| Crystal | Symmetry | Theory | Result |
|---|---|---|---|
| Sc8Si5C | I-4 | DFT (LDA) | mean density of states in a window of roughly ±0.4 eV centred on EF 0.524 states/eV per atom |
| Au1 Hf1 In1 Pd1 | Imm2 | DFT-r2SCAN | mean density of states in a window of roughly ±0.4 eV centred on EF 0.395 states/eV per atom; max. Γ phonon freq. (computed cell) 154.1 1/cm |
| Cu3SbSe4 | I-42m | DFT-r2SCAN | mean density of states in a window of roughly ±0.4 eV centred on EF 0.333 states/eV per atom |
| ordered Sn3.5Ge1.5Pb | P3m1 | DFT-PBEsol | mean density of states in a window of roughly ±0.4 eV centred on EF 0.159 states/eV per atom; shear modulus (VRH average) 20.52 GPa; aggregate Young's modulus Y (VRH) 53.08 GPa; C11 72.69 GPa; C12 27.96 GPa; C13 26.66 GPa |